compound & system & method & remark & H-H bond length within the adsorbate [Å] \\
\hline
H2(ads) on Ir(111) with an initial EtCp coverage of 2.5 per nm² & slab cell with a surface area of 1.61 nm² & rev-vdW-DF2 & it may split as it lands & 0.76 \\